Calculated properties

monoclinic CuSTeY (P2₁/c), under +2.25% shear between [010] and [100] by HSE → theoretical smallest valence-to-conduction band gap at the same k-point 1.176 eV, reciprocal of the direction-averaged inverse hole effective mass 0.436 m_0, E_strain 1.219 meV per atom, shear stress σs 0.799 GPa
monoclinic Cu₂GeSe₈SiTl₂ (C2), lattice fixed to that of Cu₂In₂SiGeSe₈ by vdW-DF2 → theoretical smallest valence-to-conduction band gap at the same k-point 0.402 eV
θ-Al2O3 (C2/m), +2.25% shear strain between [100] and [010] by GGA-PBEsol → theoretical smallest valence-to-conduction band gap at the same k-point 4.817 eV [measured: unstrained Al2O3 (α, R-3c): band gap 8.7 eV (single crystal)]
CBrN (Pmmn), +1.6% biaxial strain in the (010) plane, other dimensions held by rVV10 → theoretical smallest valence-to-conduction band gap at the same k-point 4.536 eV
monoclinic C₁₀H₈BrN₃O₂ (P2₁/m), under biaxial strain of -2% in the (001) plane by GW (G0W0 from r²SCAN) → theoretical smallest valence-to-conduction band gap at the same k-point 4.802 eV
tetragonal CdN₂Ti (I4₁/amd) by HSE → theoretical smallest valence-to-conduction band gap at the same k-point 1.780 eV
triclinic C₁₂H₁₄Cl₂N₂O₈ (P-1), under 1.5 GPa pressure by GW (G0W0 from r²SCAN) → theoretical smallest valence-to-conduction band gap at the same k-point 6.163 eV
monoclinic AgTaO₃ (silver tantalate) (C2/m), under 1.5 GPa pressure by HSE → theoretical smallest valence-to-conduction band gap at the same k-point 3.607 eV
trigonal Al₄As₃Ga₂Sb₃ (P3m1) by B3PW91 → theoretical smallest valence-to-conduction band gap at the same k-point 0.961 eV
cubic P₄Sn₃ (P-43m), under biaxial strain of -0.8% in the (111) plane by HSE → theoretical smallest valence-to-conduction band gap at the same k-point 1.510 eV, median of the optical transition energies 4.460 eV, E_strain 0.253 meV per atom, mean in-plane stress σ∥ (positive = tensile) -0.996 GPa
monoclinic Ag₂CaCl₄ (C2/m), lattice fixed to that of Ag₂CaBr₄ by GGA-PBEsol → theoretical smallest valence-to-conduction band gap at the same k-point 2.349 eV
monoclinic CaGa₄O₇ (C2/c), under uniaxial strain of +1% in the [010] direction by DD-r²SCANH → theoretical smallest valence-to-conduction band gap at the same k-point 5.880 eV
tetragonal ZnSnSb₂ (zinc tin antimonide) (I-42d), under biaxial strain of -3% in the (110) plane by HSEsol+SOC → theoretical smallest valence-to-conduction band gap at the same k-point 0.380 eV, E_strain 18.76 meV per atom, mean in-plane stress σ∥ (positive = tensile) -3.322 GPa [measured: unstrained ZnSnSb2 (chalcopyrite, I-42d): band gap 0.4 eV (298 K)]
rhombohedral COSe (R3m), lattice fixed to that of COS by GGA-PBEsol → theoretical smallest valence-to-conduction band gap at the same k-point 3.876 eV
tetragonal AgAl₂CuS₄ (I-42m), +1.5% (001) biaxial strain, out-of-plane dimension fixed by HSE → theoretical smallest valence-to-conduction band gap at the same k-point 2.483 eV, reciprocal of the direction-averaged inverse hole effective mass 0.661 m_0, E_strain 4.147 meV per atom, mean in-plane stress σ∥ (positive = tensile) 2.425 GPa
rhombohedral ZnGeO₃ (zinc metagermanate) (R32), lattice fixed to that of NiGeO₃ by GGA-PBEsol → theoretical smallest valence-to-conduction band gap at the same k-point 2.020 eV
triclinic C₁₀H₁₂O₈ (P-1), under 4.5 GPa pressure by DSH → theoretical smallest valence-to-conduction band gap at the same k-point 6.704 eV
rhombohedral B₆InSb₇ (R3) by HSE → theoretical smallest valence-to-conduction band gap at the same k-point 2.196 eV, reciprocal of the direction-averaged inverse hole effective mass 0.199 m_0
orthorhombic InS₃Y (Cmc2₁) by HSE06+D3(BJ) → theoretical smallest valence-to-conduction band gap at the same k-point 2.880 eV, median of the optical transition energies 6.824 eV
CsRbCu2SSe (Amm2) by HSEsol → theoretical smallest valence-to-conduction band gap at the same k-point 2.585 eV
monoclinic AuF₆GaK₂ (C2/m) by optB88-vdW → theoretical smallest valence-to-conduction band gap at the same k-point 3.405 eV
TaSb2PO10 (Fmmm), at 8 GPa by HSE06@PBE → theoretical smallest valence-to-conduction band gap at the same k-point 4.153 eV
orthorhombic As₃CsMgZn₃ (Pmm2) by r²SCAN → theoretical smallest valence-to-conduction band gap at the same k-point 0.603 eV
triclinic C₂₂H₃₂Se₄ (P-1) by r²SCAN+D3(BJ) → theoretical smallest valence-to-conduction band gap at the same k-point 1.682 eV